## A15 triniobium tin, Pb_Sn defect, sublattice concentration 1/8
GGA-PBEsol results
lattice parameter along the a axis: 5.265 Å
mean distance between the dopant and its 12 nearest neighbours: 2.973 Å
lattice volume change on a per-atom basis: 0.358 %

## Ge2As2Te5 in P-3m1
rev-vdW-DF2 results
lattice parameter along the a axis: 4.145 Å
c-axis length: 16.71 Å
experimental value: a = 4.084, c = 17.01 Å (trigonal)

## ordered Hf0.25Ti1.75N in Amm2, orthorhombic, C_N defect (site 1 of 3), sublattice concentration 1/8
r²SCAN results
lattice parameter along the a axis: 6.134 Å
lattice constant b: 7.000 Å
c-axis length: 7.139 Å
mean distance between the dopant and its 6 nearest neighbours: 2.109 Å
lattice volume change on a per-atom basis: 0.756 %

## 2H-silicon carbide in P6_3mc, hexagonal, P_C defect, sublattice concentration 1/24
r²SCAN results
lattice parameter along the a axis: 3.097 Å
c-axis length: 5.095 Å
mean distance between the dopant and its 4 nearest neighbours: 2.158 Å
lattice volume change on a per-atom basis: 2.400 %

## ordered Sn0.125Ge0.75Si0.125 in P3m1, trigonal
r²SCAN results
lattice parameter along the a axis: 4.060 Å
c-axis length: 13.37 Å

## ordered CuInS0.5Se1.5 in C2, monoclinic, As_Se defect (site 2 of 2), with 8.33% arsenic
GGA-PBE results
lattice parameter along the a axis: 13.03 Å
lattice constant b: 5.767 Å
c-axis length: 5.778 Å
mean distance between the dopant and its 4 nearest neighbours: 2.500 Å
lattice volume change on a per-atom basis: 0.051 %

## HfZrCN in R3m, rhombohedral, P_N defect (next to 6 Hf), sublattice concentration 1/8
GGA-PBEsol results
lattice parameter along the a axis: 3.279 Å
c-axis length: 32.08 Å
mean distance between the dopant and its 6 nearest neighbours: 2.436 Å
lattice volume change on a per-atom basis: 3.163 %

## RuCuAl4 in R-3m, rhombohedral, Cd_Al defect (4-fold site), sublattice concentration 1/16
GGA-PBEsol results
lattice parameter along the a axis: 4.091 Å
c-axis length: 20.44 Å
mean distance between the dopant and its 4 nearest neighbours: 2.607 Å
lattice volume change on a per-atom basis: 1.379 %

## stishovite (silicon dioxide) in P4_2/mnm, tetragonal
GGA-PBE results
lattice parameter along the a axis: 4.250 Å
c-axis length: 2.705 Å
experimental value: a = 4.18, c = 2.66 Å (stishovite, 298 K)

## Ruddlesden–Popper Sr3Ti2O7, Ta_Ti defect, sublattice concentration 1/4
GGA-PBEsol results
lattice parameter along the a axis: 3.931 Å
c-axis length: 20.32 Å
mean distance between the dopant and its 6 nearest neighbours: 1.979 Å
lattice volume change on a per-atom basis: 2.419 %

## ScGa2AlO6 in R3, rhombohedral, Cd_Ga defect (site 2 of 2), sublattice concentration 1/8
GGA-PBEsol results
lattice parameter along the a axis: 5.085 Å
c-axis length: 13.53 Å
mean distance between the dopant and its 6 nearest neighbours: 2.208 Å
lattice volume change on a per-atom basis: 2.652 %

## Zr3GeO8 in I-42m, Lu substituting for Zr (4-fold site), 1 in 6
r²SCAN results
lattice parameter along the a axis: 5.064 Å
c-axis length: 10.48 Å
mean distance between the dopant and its 4 nearest neighbours: 2.175 Å
lattice volume change on a per-atom basis: 1.675 %

## Ta3C2Si in P6_3/mmc, hexagonal, B_C defect, with 6.25% boron
r²SCAN results
lattice parameter along the a axis: 3.172 Å
c-axis length: 17.67 Å
mean distance between the dopant and its 6 nearest neighbours: 2.239 Å
lattice volume change on a per-atom basis: 0.344 %

## RhAl3 in P4/mmm, tetragonal
GGA-PBE results
lattice parameter along the a axis: 2.853 Å
c-axis length: 7.547 Å

## BiSb3Se2Te4, sheet
GGA-PBEsol results
lattice parameter along the a axis: 4.182 Å
lattice constant b: 7.251 Å
average nearest-neighbor distance: 2.968 Å
geometric thickness (center to center of the outermost atoms): 7.090 Å
average nearest-neighbor distance around Bi (CN = 6): 3.032 Å

## MgZrTiO5 in Amm2, orthorhombic, N_O defect (next to 2 Mg and 2 Ti), with 5% nitrogen
r²SCAN results
lattice parameter along the a axis: 10.27 Å
lattice constant b: 3.861 Å
c-axis length: 10.12 Å
mean distance between the dopant and its 4 nearest neighbours: 2.122 Å
lattice volume change on a per-atom basis: 0.768 %

## rhodium dioxide in P4_2/mnm, tetragonal, F_O defect, sublattice concentration 1/16
r²SCAN results
lattice parameter along the a axis: 4.506 Å
c-axis length: 3.100 Å
mean distance between the dopant and its 3 nearest neighbours: 2.066 Å
lattice volume change on a per-atom basis: 1.070 %

## BeZnO2 in P3m1, trigonal
GGA-PBE results
lattice parameter along the a axis: 2.967 Å
c-axis length: 5.010 Å
ρ_calc: 4.626 g/cm^3
average nearest-neighbor distance: 1.732 Å
minimum nearest-neighbour distance: 1.596 Å

## W2S3Se in Pm
r²SCAN+D3(BJ) results
lattice parameter along the a axis: 6.569 Å
lattice constant b: 3.203 Å
c-axis length: 11.08 Å
ρ_calc: 8.057 g/cm^3
average nearest-neighbor distance: 2.423 Å
lattice parameter β (conventional cell): 106.3 degrees

## ordered Ta0.5Nb0.5N in Imm2, orthorhombic, B_N defect (next to 4 Nb and 2 Ta), with 12.5% boron
r²SCAN results
lattice parameter along the a axis: 2.971 Å
lattice constant b: 11.51 Å
c-axis length: 5.156 Å
mean distance between the dopant and its 6 nearest neighbours: 2.241 Å
lattice volume change on a per-atom basis: 1.857 %

## VMoSTe3 in P3m1, trigonal, As_Te defect (site 2 of 3), sublattice concentration 1/12
rVV10 results
lattice parameter along the a axis: 3.495 Å
c-axis length: 13.57 Å
mean distance between the dopant and its 3 nearest neighbours: 2.479 Å
lattice volume change on a per-atom basis: -1.407 %

## Co3Pt2Ni2 in I4/mmm, Ag substituting for Pt, 10% Ag
GGA-PBE results
lattice parameter along the a axis: 2.656 Å
c-axis length: 24.69 Å
mean distance between the dopant and its 12 nearest neighbours: 2.691 Å
lattice volume change on a per-atom basis: 0.319 %

## huntite-type YFe3B4O12 in R32, rhombohedral, N_O defect (site 3 of 3), with 8.33% nitrogen
GGA-PBE results
remark: not the ground state
lattice parameter along the a axis: 9.659 Å
c-axis length: 7.619 Å
average distance from the dopant site to its nearest neighbor: 1.459 Å
lattice volume change on a per-atom basis: -0.899 %

## GeHf5N8 in Pm, C substituting for N (site 4 of 8), 6.25% C
GGA-PBEsol results
lattice parameter along the a axis: 8.034 Å
lattice constant b: 3.490 Å
c-axis length: 8.451 Å
mean distance between the dopant and its 3 nearest neighbours: 2.108 Å
lattice volume change on a per-atom basis: 1.111 %

## LiBaP in P-62m, hexagonal, Se_P defect (next to 6 Ba and 3 Li), with 16.7% selenium
GGA-PBEsol results
lattice parameter along the a axis: 7.567 Å
c-axis length: 4.517 Å
mean distance between the dopant and its 9 nearest neighbours: 3.197 Å
lattice volume change on a per-atom basis: 0.257 %

## WRuO4 in P-42_1m, tetragonal
GGA-PBEsol results
lattice parameter along the a axis: 4.759 Å
c-axis length: 5.669 Å

## Hg2ZnSSe2 in Cm
GGA-PBE results
lattice parameter along the a axis: 14.01 Å
lattice constant b: 4.224 Å
c-axis length: 6.024 Å
ρ_calc: 6.765 g/cm^3
average nearest-neighbor distance: 2.484 Å
lattice parameter β (conventional cell): 115.3 degrees

## Mo2S3Se in R3m, Ga substituting for Mo (next to 6 S), 1 in 8
PBE+D3(BJ) results
lattice parameter along the a axis: 3.236 Å
c-axis length: 35.64 Å
mean distance between the dopant and its 6 nearest neighbours: 2.454 Å
lattice volume change on a per-atom basis: 1.078 %

## Pb2Pd3As in R-3m, rhombohedral
GGA-PBE results
lattice parameter along the a axis: 5.886 Å
c-axis length: 11.96 Å

## BaAl2P2 in P63/mmc, Ge substituting for P, 1 in 12
GGA-PBE results
lattice parameter along the a axis: 4.002 Å
c-axis length: 17.81 Å
mean distance between the dopant and its 3 nearest neighbours: 2.531 Å
lattice volume change on a per-atom basis: 0.987 %

## YScSi2O7 in C2, monoclinic
LDA results
lattice parameter along the a axis: 6.642 Å
lattice constant b: 8.577 Å
c-axis length: 4.663 Å

## Al3PAs2 in I-4m2, N substituting for P, 1 in 5
r²SCAN results
lattice parameter along the a axis: 3.907 Å
c-axis length: 16.57 Å
mean distance between the dopant and its 4 nearest neighbours: 2.000 Å
lattice volume change on a per-atom basis: -4.329 %